DFT results

With our DFT code (PBEsol), we obtain for Si: the Si(001) surface with 1 Al, 2 O and 1 H added, structure 727ceb an energy from the start of -1.12 eV.

With DFT (r2SCAN), we obtain for LaGeSbO6 (space group P312) a net magnetic moment of 0.0 μB/atom.

Calculations on the (0001) surface plane of HfNI (space group R-3m, No. 166) with band alignment in G0W0 (on r²SCAN's bands) yield an ionisation energy by G0W0 of 6.31 eV and an electron affinity by G0W0 at the most stable face of 3.95 eV.

Calculations on Zn2Ir3B2 (space group P-4m2, No. 115) with DFT (r2SCAN) yield a volume of 12 Å³/atom.

With r²SCAN+rVV10, we obtain for the (210) surface of CsAcTe2 (space group Fm-3m) (remark: perhaps lowered by a distortion) a surface energy of 0.4 J/m2.

Measurements on ZnS (β, F-43m) find a formation enthalpy of -203 kJ/mol, or -1.05 eV/atom. Calculations on ZnS (space group C2/m, No. 12) with DFT (r2SCAN) yield a formation energy of -0.9 eV/atom.

With VASP (PBEsol), we obtain for BP, doped with 10^19.05 cm⁻³ Be, grown at 1100 °C with anion share 0.2 a log10 of the holes per cm³ of 18.97, an acceptor level of 0.0710 eV, a log10 of the solubility per cm³ of 19.73 and a supersaturation of -0.306 eV.

Calculations on the (011) surface plane of HfMgLuN3 (space group Imm2, No. 44) with DFT (r2SCAN) yield a surface energy of 1.9 J/m2.